Simulation summary

Q: What does DFT-HSE06 give for MgVAsO$_6$ (Cm)?
A: The computed band gap is 3.86 eV.

Task: estimate the DFT (LDA) result for Co$_3$Pt$_2$Ni$_3$ (Pmmm).
Answer: density of states within about 0.4 eV of the Fermi level 1.354 states/eV per atom, spin polarisation near the Fermi level -51.70 % and largest spin moment on one atom 1.741 μB

Q: What does DFT-r2SCAN give for a slab cut parallel to the (010) plane of CaSb$_2$ (thickness ≈ 9 Å, Eu substituted for the outermost Ca)?
A: The magnetic moment is 1.13 μB/atom.

Q: What does DFT-r2SCAN give for a nanosheet of ordered CdI$_{0.75}$Br$_{0.75}$Cl$_{0.5}$ (remark: doubtful)?
A: The ionization potential is 6.77 eV.

Q: What does PBE+rVV10L give for Hf$_2$ZrCN$_2$ (I4/mmm) (remark: doubtful: it includes the strain energy of another functional's geometry)?
A: The formation energy is -1.61 eV/atom.

Q: What does DFT-PBEsol give for HfGeSi4N8 (Pm)?
A: The mean distance from Ge to its 4 nearest neighbours is 1.844 Å and the mean distance from Hf to its 4 nearest neighbours is 1.977 Å.

Q: What does optB88-vdW give for Ni8Al4Bi3Sb (Cm)?
A: The formation energy is -0.15 eV/atom.

Q: What does MACE-MPA-0 (machine-learned potential) give for the point defect Ga$_{In}$ (6-fold site) in shandite-type Ni$_3$In$_2$S$_2$ (1/8 substitution)?
A: The substitution energy is 0.10 eV.

Task: estimate the PBE+D3(BJ) result for the point defect V$_{N}^{0}$ (site 1 of 3) in AlB$_5$N$_6$ (P31m) (calculated in a cell of 36 atoms).
Answer: net spin moment of the cell 0.999 μB and largest spin moment on one atom 0.278 μB

Q: What does DFT-PBEsol give for a (100) slab of ordered In$_{0.8}$Ga$_{0.2}$Sb (Imm2) (9.1 Å thick film)?
A: The mean distance to the nearest neighbour is 2.748 Å, the distance between the film's outermost nuclei is 7.628 Å and the shortest distance between two atoms is 2.636 Å.

Measurements on Si (Fd-3m) find a work function of 4.85 eV (single crystal, (001) face, 2x1 reconstructed clean surface).
Q: What does DFT-PBEsol give for a (001) slab of beta-tin Si (22.4 Å thick film)?
A: The work function is 4.44 eV.

Q: What does DFT-PBEsol give for a slab cut parallel to the (10$\bar{1}$0) plane of NiTe$_2$ (thickness ≈ 10 Å, P substituted for the outermost Te)?
A: The work function is 4.98 eV.